Within r²SCAN+rVV10, ErOI [#129] is found to have a r2SCAN-BTE phonon thermal conductivity at 300 K, maximised over all directions of 9.09 W/m-K. Within r2SCAN, lutetium tantalate [#13] is found to have a r2SCAN-BTE phonon thermal conductivity at 300 K, maximised over all directions of 6.03 W/m-K.